{"formula": "rhombohedral gadolinium orthogallate", "sg": "R3c, no. 161", "xc": "TASK", "m_h* (harmonic average over directions) [m0]": 1.875, "maximum atom-resolved spin moment [Bohr magnetons]": 6.756}
{"formula": "tetragonal Cs₂SbO₃F", "sg": "I4mm, no. 107", "xc": "WC", "calculated VBM–CBM gap [eV]": 0.75}
{"formula": "Ti3Ir2NiInAl2", "sg": "Amm2", "xc": "HSE06", "calculated VBM–CBM gap [eV]": 0.00}
{"formula": "orthorhombic ZnPtCa₂", "sg": "Amm2, no. 38", "xc": "r2SCAN", "ρ [g/cm3]": 5.803, "average nearest-neighbor distance [Å]": 2.784, "unit cell dimension a [Å]": 4.325, "lattice parameter b [Å]": 4.210, "c-axis lattice parameter [Å]": 10.71, "average Ca-site bond length (7 nearest neighbors) [Å]": 3.114}